low-density non-crystalline InGaZnO4 (mass density 4.75 g/cm³), O atom (bonded to 2 Ga and 1 Zn; 2.67 Å from the defect) at interstitial H (charge -1; as a hydroxyl; nearest metals Ga at 2.3 Å, Zn at 2.5 Å, Ga at 2.7 Å, Ga at 2.8 Å and Zn at 3.0 Å)
functional: r2SCAN
remark: not checked against measurements; a learned potential made the glass; it may ionize in a larger cell; metals trap two of the electrons, and in HSE06 such forms are almost never as stable as charge +1; includes a lasting rearrangement of the glass; without the cell's charged background, about 0.2 eV higher per unit of positive charge; with the core hole its sign may differ
initial-state ΔBE(O 1s) vs. the O mean in the defect-free film: 0.47 eV
ΔEB(O 1s, initial state) with respect to the same site in the defect-free cell: 0.05 eV